Formula, Space group, System, Method, Energy of formation [eV/atom]
Al₇P₄As₃, "R3m, No. 160", "R3m ordering, 29% unlike pairs", PET-OMAD-S (machine-learned potential), -0.50
YLuAl2O6, I-42m, -, SevenNet-l3i5 (machine-learned potential), -3.27